A 2D sheet of thallium iodide was studied in r2SCAN meta-GGA, where its ionisation energy equals 5.3 eV.
Within HSE06@PBE, a 2D sheet of ordered W₀.₅Mo₀.₅Te₂ is found to have an ionisation energy of 4.9 eV.
A 2D sheet of Bi₂InSbTe₆ was studied in DFT (PBE) (remark: doubtful), where its ionisation energy equals 5.3 eV.
A sheet of Hf4TiSe10 (-1% biaxial strain in its plane) was studied in DFT (PBEsol), where its ionisation energy equals 5.5 eV.
Within HSEsol, a sheet of WV2MoO10 is found to have an ionisation energy of 7.7 eV.
Within DFT (PBEsol), a sheet of SnSSe (+1.2% biaxial strain in its plane) (remark: doubtful) is found to have an ionisation energy of 6.1 eV.
A 2D sheet of HfZrO₃Te (+2% uniaxial strain along a shortest lattice vector, other dimensions held) was studied in HSE06@PBE (remark: doubtful), where its ionisation energy equals 5.0 eV.
Within revPBE, a 2D sheet of platinum ditelluride is found to have an ionisation energy of 4.7 eV.
A 2D sheet of NbSeI₂ was studied in HSE06 hybrid DFT, where its ionisation energy equals 5.8 eV.
Within DFT (PBE), a 2D sheet of ordered BiScSe₀.₅Te₂.₅ (remark: doubtful) is found to have an ionisation energy of 4.6 eV.
A 2D sheet of germanium carbide (+1.6% uniaxial strain along a shortest lattice vector, other dimensions held) was studied in HSEsol, where its ionisation energy equals 5.4 eV.
Within DFT (PBEsol), a 2D sheet of HfSn₃Se₆S₂ is found to have an ionisation energy of 6.1 eV.
A 2D sheet of W₂MoS₄Se₂ was studied in DFT (PBEsol) (remark: doubtful), where its ionisation energy equals 5.8 eV.
A 2D sheet of indium monosulfide was studied in DFT (PBE), where its ionisation energy equals 5.7 eV.
Within DFT (PBE), a 2D sheet of molybdenum trioxide is found to have an ionisation energy of 8.5 eV.
A 2D sheet of germanium monosulfide (+1.2% biaxial strain in its plane) was studied in PBE0@PBE, where its ionisation energy equals 5.9 eV.
A 2D sheet of boron nitride was studied in DFT (PBEsol), where its ionisation energy equals 5.9 eV.
A 2D sheet of molybdenum disulfide (+2.4% biaxial strain in its plane) was studied in DFT (PBEsol), where its ionisation energy equals 5.8 eV.
Within DFT (PBEsol), a 2D sheet of indium monoselenide is found to have an ionisation energy of 6.0 eV.
Within r2SCAN meta-GGA, a 2D sheet of ordered W₀.₅Mo₀.₅O₃ (+3% biaxial strain in its plane) (remark: doubtful) is found to have an ionisation energy of 9.3 eV.
Within r2SCAN meta-GGA, a sheet of Ga4Te2SeS (remark: doubtful) is found to have an ionisation energy of 5.3 eV.
A 2D sheet of GST124 (+3% biaxial strain in its plane) was studied in DFT (PBE) (remark: doubtful), where its ionisation energy equals 4.7 eV.
Within HSE06 hybrid DFT, a 2D sheet of ordered W₀.₅Mo₀.₅S₂ (-1.5% uniaxial strain in its plane, at right angles to a shortest lattice vector) is found to have an ionisation energy of 6.3 eV.
Within optB88-vdW, a 2D sheet of ordered In₀.₅AlGa₀.₅Se₃ (+3.6% biaxial strain in its plane) (remark: doubtful) is found to have an ionisation energy of 6.2 eV.